Computed values

Task: estimate the PBE+D3(BJ) result for Bi₆PbSe₁₀ [R3̄m].
Answer: density 7.786 g/cm3, avg. NN distance rNN 2.921 Å, cell parameter a 4.164 Å, c 95.91 Å and avg. 1NN shell distance (Se site) 2.979 Å

Q: What does DFT (PBE) give for Co₃PdSi₄ [Pm]?
A: The density is 6.550 g/cm3, the avg. NN distance rNN is 2.295 Å, the cell parameter a is 5.293 Å, the cell length b is 3.147 Å, the c is 6.021 Å and the conventional-cell β is 90.61 deg.

Task: estimate the DFT (PBEsol) result for Ta [Fm-3m].
Answer: density 16.47 g/cm3, avg. NN distance rNN 2.955 Å, cell parameter a 4.179 Å and average distance from the Ta site to its 12 nearest neighbors 2.955 Å
In experiments on Ta (cubic, Im-3m), the density is 16.6 g/cm³.

Q: What does DFT (PBE) give for HfZrGe2O8 [Pm]?
A: The density is 6.301 g/cm3, the avg. NN distance rNN is 1.851 Å, the cell parameter a is 5.618 Å, the cell length b is 3.718 Å, the c is 7.020 Å and the conventional-cell β is 102.6 deg.